Within DFT-HSE06, a substitutional Sn impurity at the Sb site (Sn_Sb) in Y3Cu3Sb4 in I-43d, No. 220 is found to have a (0/-) CTL above the VBM of 0.01 eV and a (0/-) CTL below the CBM of 0.61 eV.

Mo migration by the interstitial mechanism in C in Fd-3m (diamond-cubic, charge 0) was studied in DFT-HSE06 (remark: At the highest saddle the closed shell isn't the lowest electronic state), where its ΔEm for 3D migration equals 4.31 eV.